Relaxed structures from a DFT study of C on As's site at the Al core of the 90° Shockley partial in AlAs (F-43m)

They can include metastable forms and reference structures, such as a clean host or a free molecule. Learned potentials proposed many of the starting structures, and made any amorphous part.

The defect in the dipole's cell (Al288As287C, charge +3), relaxed in r2SCAN:
576
Lattice="19.6482 -19.728 0.0167 22.0094 19.728 -0.0284 0 0 16.0645" pbc="T T T"
As 15.684 -13.557 0.01
As 22.643 -13.558 0.009
Al 18.01 -12.735 0.009
Al 24.933 -12.705 0.012
As 10.989 -10.272 0.02
As 17.979 -10.27 0.007
As 24.905 -10.257 0.005
Al 20.303 -9.453 0.005
Al 13.319 -9.429 0.006
As 20.341 -6.989 0.002
As 27.231 -7.004 0.003
Al 15.714 -6.165 0.004
Al 22.662 -6.164 0
Al 29.539 -6.211 0.021
Al 8.633 -6.113 0.007
As 15.839 -3.696 0.003
As 29.605 -3.745 0.014
As 8.575 -3.625 0.002
Al 18.209 -2.88 -0.002
As 3.422 -0.437 0.022
As 18.524 -0.428 0.016
Al 20.871 0.424 -0.006
As 35.481 2.832 0.006
As 7.754 2.927 0.022
As 21.166 2.873 -0.006
As 14.221 3.034 0.022
Al 16.598 3.743 0.008
Al 23.509 3.713 -0.009
As 30.649 6.113 0.035
As 9.881 6.173 -0.001
As 16.711 6.177 0
As 23.626 6.171 -0.004
Al 12.155 7.008 -0.012
Al 19.025 6.985 -0.003
Al 25.961 6.987 0.002
Al 32.989 6.962 0.001
As 12.159 9.437 -0.01
As 19.05 9.437 0.004
As 26.002 9.455 -0.003
Al 14.46 10.225 0.027
Al 21.355 10.27 -0.006
Al 28.332 10.28 0.008
As 21.317 12.731 -0.011
As 28.319 12.758 -0.01
Al 16.723 13.484 -0.005
Al 23.624 13.553 -0.017
Al 30.633 3.63 0.095
As 14.432 12.668 0.073
Al 31.923 -3.017 0.228
Al 10.063 3.735 0.261
As 32.481 -0.609 0.741
As 34.783 -0.617 1.746
Al 10.98 1.161 1.839
As 12.228 -3.571 1.933
As 28.846 -0.474 1.937
Al 24.359 0.426 1.931
C 10.974 3.083 1.942
As 16.991 -16.843 2.011
Al 19.302 -16.013 2.014
As 19.18 -13.558 2.015
As 26.09 -13.538 2.003
Al 14.479 -12.765 2.019
Al 21.488 -12.735 2.013
As 14.474 -10.278 2.016
As 21.455 -10.278 2.01
As 28.342 -10.275 2.008
Al 16.813 -9.456 2.017
Al 30.653 -9.512 2.008
Al 9.823 -9.423 2.03
Al 23.761 -9.45 2.011
As 30.644 -7.083 2.014
As 16.855 -6.981 2.021
As 23.791 -6.994 2.006
As 9.834 -6.922 2.016
Al 19.197 -6.17 2.012
Al 26.101 -6.187 2.006
Al 12.175 -6.082 1.983
As 5.015 -3.698 2.015
As 19.325 -3.703 2.014
As 26.196 -3.725 1.997
Al 35.152 -3.049 2.015
Al 7.338 -2.877 2.027
Al 14.654 -2.871 1.982
Al 21.67 -2.868 2
Al 28.502 -2.933 2.013
As 6.973 -0.418 1.993
As 14.989 -0.409 2.042
As 21.998 -0.416 1.985
Al 4.567 0.428 1.99
Al 17.407 0.424 2.017
Al 39.33 0.432 1.967
As 4.251 2.873 1.997
As 17.694 2.867 2
As 24.676 2.875 1.987
Al 34.201 3.582 2.018
Al 6.513 3.745 1.956
Al 12.862 3.723 1.998
Al 20.03 3.701 1.998
Al 27.051 3.677 1.998
As 27.132 6.146 2.005
As 34.15 6.08 2.001
As 13.247 6.156 1.993
As 20.152 6.155 2.004
Al 8.738 7.02 1.975
Al 15.557 6.952 2.011
Al 22.471 6.99 2.003
Al 29.481 6.951 2.046
As 15.591 9.4 2.028
As 29.509 9.44 2.018
As 22.51 9.452 2.003
Al 17.89 10.236 2.012
Al 24.83 10.275 2.003
As 17.862 12.693 2.012
As 24.802 12.74 1.994
Al 20.152 13.538 1.998
Al 27.122 13.562 1.996
As 20.04 16 1.983
Al 22.325 16.843 1.977
As 22.009 19.301 1.981
Al 32.935 -6.304 2.121
As 31.765 2.782 2.151
As 32.892 -3.868 2.265
Al 31.078 0.412 2.473
Al 10.092 3.714 3.621
As 11.425 -0.265 3.836
As 38.127 -0.424 3.917
Al 27.696 0.414 3.892
Al 35.744 0.417 3.883
As 14.202 2.933 3.931
As 20.464 -16.853 4.021
Al 22.756 -16.016 4.023
As 15.681 -13.565 4.022
As 22.64 -13.567 4.021
Al 18.008 -12.742 4.022
Al 24.933 -12.738 4.009
As 10.989 -10.282 4.033
As 17.982 -10.279 4.02
As 24.891 -10.292 4.016
Al 20.304 -9.46 4.018
Al 27.192 -9.492 4.014
Al 13.314 -9.416 4.019
As 27.187 -7.056 4.016
As 20.345 -6.998 4.014
As 13.335 -6.916 4.006
Al 29.501 -6.336 4.021
Al 22.663 -6.168 4.012
Al 8.665 -6.076 4.029
Al 15.695 -6.13 4.022
As 29.491 -3.918 4.005
As 36.288 -3.774 4.044
As 22.785 -3.709 4.005
As 8.666 -3.551 4.02
As 15.785 -3.648 4.027
Al 3.796 -2.889 4.019
Al 18.176 -2.868 4.014
Al 25.105 -2.883 4
Al 11.08 -2.78 3.958
As 3.486 -0.428 4.011
As 18.474 -0.414 4.041
As 25.391 -0.426 3.969
Al 1.141 0.423 3.996
Al 20.859 0.422 3.998
Al 7.538 0.66 4.04
As 28.205 2.838 4.028
As 21.168 2.87 3.998
As 35.46 2.86 4.006
As 7.728 3.03 3.974
Al 16.552 3.708 3.987
Al 23.513 3.704 3.995
Al 37.804 3.701 3.984
As 9.877 6.153 3.955
As 16.697 6.153 4.016
As 23.631 6.166 4.005
Al 12.147 7.023 3.987
Al 19.011 6.973 4.01
Al 25.965 6.988 4.01
Al 32.989 6.951 4.016
As 19.045 9.427 4.014
As 12.147 9.453 4.011
As 26.011 9.461 4.008
Al 14.463 10.208 4.042
Al 21.35 10.265 4.01
Al 28.342 10.293 4.019
As 21.315 12.726 4.005
As 28.342 12.784 4.004
Al 16.723 13.497 4.028
Al 23.621 13.55 4.001
As 23.504 16.013 3.988
Al 18.885 16.849 3.982
Al 13.902 0.513 4.051
Al 30.619 3.623 4.147
As 30.644 6.106 4.079
As 14.448 12.642 4.086
Al 31.702 -3.043 4.267
As 31.184 -0.624 4.8
As 28.871 -0.619 5.774
As 34.812 -0.48 5.924
Al 39.314 0.424 5.933
As 10.96 3.087 5.914
As 16.974 -16.85 6.022
Al 19.293 -16.024 6.028
As 19.174 -13.566 6.031
As 26.085 -13.525 6.026
Al 14.515 -12.727 6.032
Al 21.485 -12.744 6.03
As 14.492 -10.253 6.023
As 21.448 -10.287 6.028
As 28.352 -10.297 6.009
Al 23.754 -9.462 6.022
Al 30.652 -9.497 6.039
Al 9.824 -9.427 6.042
Al 16.827 -9.444 6.024
As 30.643 -7.062 6.049
As 16.866 -6.976 6.015
As 23.777 -7.009 6.023
As 9.833 -6.926 6.038
Al 19.205 -6.166 6.019
Al 26.086 -6.215 6.024
Al 12.172 -6.074 6.02
As 26.156 -3.764 6.018
As 5.014 -3.704 6.024
As 19.332 -3.705 6.009
As 12.216 -3.554 6.016
Al 28.466 -3.04 6.002
Al 7.334 -2.88 6.02
Al 21.674 -2.869 6.01
Al 35.129 -2.944 6.033
Al 14.635 -2.797 6.049
As 21.995 -0.418 5.995
Al 4.547 0.432 6.032
Al 17.312 0.44 6.044
Al 24.329 0.436 5.987
Al 10.997 0.721 6.002
As 4.284 2.884 6.001
As 17.687 2.876 5.992
As 24.658 2.883 6.008
Al 20.026 3.699 5.999
Al 27.019 3.699 6.012
Al 34.28 3.694 6.05
Al 6.551 3.771 6.023
Al 13.291 3.804 6.016
As 13.289 6.233 6.003
As 20.156 6.157 6.014
As 27.122 6.162 6.024
As 34.198 6.159 6.024
Al 8.74 6.985 5.969
Al 15.6 7 6.033
Al 22.475 6.987 6.012
As 22.513 9.45 6.016
As 29.504 9.453 6.034
Al 17.913 10.248 6.025
Al 24.832 10.271 6.016
As 17.881 12.696 6.025
As 24.801 12.738 6.009
Al 20.164 13.556 6.012
Al 27.12 13.556 6.011
As 20.047 16.019 5.993
Al 22.335 16.856 5.996
As 22.029 19.315 5.969
Al 32.945 -6.297 6.106
As 6.917 -0.417 6.08
As 14.879 -0.331 6.133
Al 29.468 6.972 6.062
As 15.612 9.437 6.051
As 32.911 -3.857 6.193
As 31.945 2.834 6.171
Al 32.596 0.455 6.485
As 10.201 -0.453 7.925
As 25.542 -0.419 7.938
Al 27.931 0.42 7.906
Al 35.972 0.399 7.883
As 20.472 -16.852 8.029
Al 22.768 -16.019 8.035
As 15.686 -13.556 8.044
As 22.65 -13.563 8.034
Al 18.014 -12.736 8.042
Al 24.935 -12.704 8.031
As 17.982 -10.271 8.036
As 24.908 -10.258 8.028
Al 20.306 -9.454 8.037
Al 27.219 -9.463 8.019
Al 13.319 -9.43 8.032
As 20.342 -6.99 8.032
As 27.234 -7.009 8.029
As 13.357 -6.944 8.009
Al 15.711 -6.151 8.021
Al 22.663 -6.164 8.03
As 36.285 -3.789 8.022
As 15.836 -3.685 8.005
As 22.788 -3.699 8.022
As 29.605 -3.746 8.046
Al 3.825 -2.871 8.046
Al 10.861 -2.86 7.985
Al 18.203 -2.868 8.015
Al 25.114 -2.868 8.019
As 18.543 -0.421 7.98
As 38.282 -0.43 7.973
Al 1.147 0.424 8.023
Al 20.876 0.428 7.987
As 35.485 2.834 8.04
As 7.651 2.925 8.033
As 21.168 2.877 8.008
As 28.232 2.859 7.999
As 14.403 3.038 8.029
Al 23.508 3.714 8.014
Al 37.813 3.709 8.018
Al 9.893 3.838 8.012
Al 16.691 3.781 8.029
As 16.754 6.214 8.037
As 23.625 6.171 8.025
As 9.864 6.256 8.005
Al 12.172 7.024 8.023
Al 19.054 7.014 8.029
Al 25.958 6.983 8.032
Al 32.987 6.963 8.035
As 25.996 9.449 8.029
As 12.16 9.451 8.025
As 19.07 9.463 8.036
Al 21.371 10.288 8.026
Al 28.323 10.266 8.042
As 21.33 12.748 8.021
As 28.299 12.738 8.027
Al 16.727 13.492 8.027
Al 23.637 13.568 8.02
As 23.526 16.031 8.005
Al 18.893 16.834 8.007
As 10.988 -10.272 8.054
Al 8.608 -6.151 8.051
Al 29.541 -6.213 8.051
As 8.526 -3.681 8.054
As 3.518 -0.411 8.075
Al 7.938 0.489 8.123
Al 30.63 3.629 8.128
As 30.648 6.112 8.068
Al 14.465 10.237 8.061
As 14.435 12.678 8.105
Al 31.923 -3.018 8.259
Al 13.957 0.652 8.285
As 32.479 -0.609 8.773
Al 11.675 0.66 9.534
As 34.782 -0.614 9.777
As 12.268 -3.587 9.931
As 17.006 -16.839 10.042
Al 19.323 -16.013 10.048
As 19.189 -13.557 10.046
As 26.075 -13.514 10.034
Al 21.499 -12.738 10.047
As 14.473 -10.272 10.047
As 21.461 -10.28 10.042
As 28.341 -10.257 10.037
Al 16.813 -9.453 10.044
Al 23.768 -9.452 10.043
Al 30.656 -9.505 10.046
As 30.645 -7.076 10.047
As 16.854 -6.98 10.039
As 23.792 -6.995 10.038
Al 19.195 -6.165 10.037
Al 26.104 -6.194 10.038
Al 12.191 -6.082 10.002
As 19.324 -3.698 10.032
As 26.194 -3.729 10.028
Al 35.153 -3.045 10.047
Al 21.669 -2.862 10.025
Al 28.5 -2.933 10.044
Al 14.706 -2.829 10.007
As 28.839 -0.473 9.968
As 15.276 -0.429 10.041
As 22.01 -0.41 9.989
Al 17.552 0.424 10.031
Al 24.365 0.429 9.952
Al 39.352 0.437 9.993
As 4.245 2.873 10.035
As 17.764 2.878 10.031
As 24.674 2.879 10.017
As 10.974 2.976 10.01
Al 34.201 3.584 10.05
Al 20.071 3.714 10.032
Al 27.048 3.679 10.029
Al 6.491 3.778 10.028
Al 13.239 3.843 10.009
As 27.133 6.148 10.037
As 34.15 6.082 10.034
As 20.177 6.169 10.036
As 13.304 6.264 10.044
Al 8.713 7.043 10.012
Al 15.615 7.013 10.045
Al 22.488 7.003 10.036
As 22.523 9.465 10.036
Al 17.917 10.267 10.045
Al 24.84 10.287 10.037
As 17.876 12.718 10.046
As 24.814 12.755 10.03
Al 20.166 13.555 10.032
Al 27.133 13.584 10.038
As 20.052 16.015 10.016
Al 22.339 16.855 10.013
As 22.04 19.314 10.004
Al 14.479 -12.76 10.051
Al 9.825 -9.416 10.066
As 9.842 -6.916 10.055
As 5.042 -3.674 10.06
Al 7.359 -2.801 10.093
Al 4.666 0.436 10.096
Al 29.481 6.954 10.08
As 15.619 9.45 10.063
As 29.511 9.442 10.051
Al 32.937 -6.298 10.155
As 7.05 -0.342 10.226
As 31.763 2.782 10.183
As 32.893 -3.864 10.298
Al 31.073 0.412 10.504
As 11.827 -0.379 11.801
As 38.131 -0.419 11.937
Al 27.689 0.415 11.925
Al 35.747 0.42 11.91
As 17.982 -10.275 12.049
Al 20.306 -9.456 12.048
As 20.341 -6.993 12.044
As 13.335 -6.908 12.043
Al 22.661 -6.166 12.043
Al 15.701 -6.143 12.049
As 29.489 -3.916 12.037
As 15.809 -3.673 12.048
As 22.78 -3.703 12.035
Al 18.197 -2.866 12.044
Al 25.102 -2.881 12.031
Al 11.191 -2.76 11.985
As 25.381 -0.423 12.002
Al 1.154 0.428 12.035
Al 14.12 0.428 11.993
Al 20.94 0.426 12.036
As 14.328 2.884 11.987
As 21.188 2.88 12.046
As 35.464 2.862 12.035
As 7.587 3.012 12.045
Al 16.627 3.711 12.025
Al 23.526 3.713 12.034
Al 37.808 3.704 12.013
As 16.725 6.16 12.048
As 23.641 6.175 12.041
As 9.864 6.266 12.01
Al 12.162 7.047 12.046
Al 19.031 6.984 12.042
Al 25.973 6.998 12.044
Al 32.989 6.953 12.049
As 19.058 9.437 12.047
As 26.02 9.472 12.042
Al 21.36 10.273 12.044
As 21.322 12.734 12.039
As 28.363 12.802 12.038
Al 23.628 13.559 12.035
As 23.512 16.02 12.023
Al 18.887 16.854 12.013
As 20.476 -16.848 12.063
Al 22.776 -16.019 12.077
As 15.684 -13.561 12.053
As 22.646 -13.567 12.06
Al 18.012 -12.739 12.051
Al 24.937 -12.734 12.061
As 10.99 -10.279 12.067
As 24.893 -10.288 12.054
Al 27.197 -9.497 12.06
Al 13.313 -9.408 12.053
As 27.189 -7.059 12.053
Al 29.501 -6.333 12.056
Al 8.683 -6.026 12.062
As 36.29 -3.767 12.076
As 8.722 -3.499 12.065
Al 3.804 -2.872 12.057
As 3.492 -0.415 12.065
As 18.605 -0.423 12.059
As 28.202 2.839 12.06
Al 9.859 3.842 12.054
As 30.644 6.107 12.111
As 12.155 9.474 12.051
Al 14.47 10.224 12.078
Al 28.351 10.31 12.051
As 14.453 12.655 12.121
Al 16.727 13.505 12.062
Al 30.617 3.624 12.179
Al 31.7 -3.041 12.3
Al 8.101 0.627 12.319
As 31.18 -0.622 12.833
Al 10.426 0.717 13.471
As 28.867 -0.618 13.807
Al 28.463 -3.039 14.034
Al 21.678 -2.867 14.049
As 34.813 -0.479 13.951
Al 24.339 0.438 14.036
Al 39.302 0.424 13.959
As 24.663 2.886 14.049
Al 27.022 3.702 14.048
Al 13.227 3.76 13.963
As 13.289 6.2 14.038
Al 15.589 6.989 14.05
Al 22.48 6.991 14.049
Al 24.835 10.274 14.049
As 24.807 12.74 14.042
Al 20.16 13.552 14.044
Al 27.126 13.566 14.039
As 20.041 16.015 14.025
Al 22.327 16.853 14.024
As 22.007 19.312 13.989
As 16.97 -16.849 14.054
Al 19.29 -16.021 14.06
As 19.173 -13.563 14.064
As 26.083 -13.519 14.084
Al 14.515 -12.723 14.064
Al 21.485 -12.741 14.064
As 21.447 -10.283 14.061
As 28.351 -10.292 14.07
As 14.491 -10.248 14.057
Al 23.754 -9.46 14.059
Al 30.65 -9.491 14.079
Al 9.827 -9.416 14.073
Al 16.828 -9.444 14.058
As 30.642 -7.057 14.085
As 16.865 -6.977 14.053
As 23.775 -7.007 14.056
As 9.843 -6.913 14.066
Al 32.945 -6.294 14.142
Al 19.204 -6.167 14.055
Al 26.085 -6.215 14.058
Al 12.18 -6.06 14.07
As 26.154 -3.763 14.05
As 5.028 -3.7 14.053
As 19.334 -3.703 14.05
As 12.234 -3.549 14.091
Al 14.665 -2.87 14.079
Al 35.129 -2.943 14.065
Al 7.34 -2.82 14.053
As 15.111 -0.426 14.053
As 22.008 -0.416 14.063
Al 4.538 0.432 14.106
Al 17.48 0.429 14.052
As 4.282 2.886 14.078
As 17.698 2.878 14.063
As 10.944 3.029 14.085
Al 20.038 3.705 14.052
Al 34.28 3.695 14.079
Al 6.555 3.774 14.095
As 20.16 6.159 14.053
As 27.126 6.166 14.058
As 34.199 6.16 14.055
Al 8.739 6.99 14.057
Al 29.47 6.978 14.095
As 15.61 9.428 14.082
As 22.516 9.452 14.051
As 29.509 9.46 14.066
Al 17.91 10.242 14.055
As 17.879 12.69 14.057
As 32.911 -3.855 14.226
As 6.842 -0.406 14.155
As 31.945 2.835 14.201
Al 32.596 0.455 14.515
As 10.549 -0.223 15.914
Al 27.934 0.42 15.943
Al 35.967 0.398 15.915
As 25.546 -0.419 15.983
As 38.275 -0.433 16.003
Al 14.382 0.665 16.042
As 28.236 2.859 16.033
Al 37.806 3.708 16.048
As 23.509 16.015 16.034
Al 18.887 16.829 16.038
As 20.453 -16.852 16.07
Al 22.747 -16.013 16.071
Al 27.214 -9.457 16.066
As 13.355 -6.941 16.059
As 36.281 -3.796 16.054
As 22.789 -3.699 16.06
Al 3.806 -2.886 16.06
Al 25.115 -2.867 16.053
Al 10.897 -2.726 16.056
Al 1.085 0.42 16.058
Al 8.067 0.489 16.054
